Crystal	Space group	System	Theory	Remark	Result
a shorted capacitor of wurtzite Zn0.67Mg0.33O (0001) between Pt(111) electrodes	-	8 cation planes thick, ordered alloy with zigzag chains of the rarer cation, fcc Pt strained to fit the film, abrupt single-domain model, at the interface that the polarization points toward	r2SCAN+rVV10	not checked against measurements	distance from the film's outermost cations to the electrode's first plane 2.40 Å; buckling of the electrode's first plane 0.05 Å; Bader charge of the nearer half of the electrode -3.21 e/nm²; mean Bader charge of the film's outermost O -1.38 e; greatest height of the film's O beyond its outermost cations -0.67 Å
tetragonal Pt3Sb	I4/mmm, No. 139	structure optimized with r2SCAN	HSE06 + Boltzmann transport with a constant mean free path	the same calculation in r2SCAN missed its lab check; so anisotropic that a polycrystal's value can lie far from the mean	ordinary weak-field Hall coefficient at 295 K (negative if electron-like) (field along a) 19.9 ×10⁻¹⁰ m³/C; ordinary weak-field Hall coefficient at 295 K (negative if electron-like) (field along c) 9.07 ×10⁻¹⁰ m³/C; ordinary weak-field Hall coefficient at 295 K (negative if electron-like) (averaged over directions) 16.3 ×10⁻¹⁰ m³/C
theta-CuAl2	I4/mcm	Ga on Cu's site	RPBE	not checked against measurements	lowest principal value of the elastic dipole (positive if it expands the crystal) 3.8 eV; middle principal value of the elastic dipole (positive if it expands the crystal) 3.8 eV; highest principal value of the elastic dipole (positive if it expands the crystal) 5.1 eV
scission of surface-bound Al(C2H5)3 into surface-bound Al(C2H5)2 and C2H5 on the Al/Co termination of CoAl(110)	-	-	r2SCAN+rVV10//rev-vdW-DF2	this method puts whole depositions too far uphill; the slab's lower magnetic state isn't used	reaction energy (each species adsorbed separately) -0.84 eV